DFT results

Compound	Space group	System	Functional	Remark	Highest zone-center phonon frequency [cm⁻¹]
InAl3Ga2N6	Cm	+3% biaxial strain in the (001) plane	DFT-PBEsol	without LO-TO splitting	689
MgAl2TiO6	R3	-2.4% uniaxial strain along [0001]	DFT-r2SCAN	without LO-TO splitting	741